We ran r²SCAN on MnRhGe [Pnma] and found that its energy of formation is -0.51 eV/atom. When CaPdGe3 [I4mm] is calculated with PBEsol, the energy of formation is -0.56 eV/atom. When HfTi2Os3 [P-3m1] is calculated with r²SCAN, the energy of formation is -0.75 eV/atom. When CsSrAs [P4/nmm] is calculated with r²SCAN+rVV10, the energy of formation is -1.02 eV/atom. When CsZnSiTe3 [C2/m] is calculated with r²SCAN+rVV10, the energy of formation is -0.57 eV/atom. When Sm3SnC [Pm-3m] is calculated with PBEsol, the energy of formation is -0.57 eV/atom. We ran r²SCAN on TlBF4 [I4_1/amd] and found that its energy of formation is -2.79 eV/atom. We ran r²SCAN+rVV10 on CaZrAs [I4/mmm] and found that its energy of formation is -1.03 eV/atom.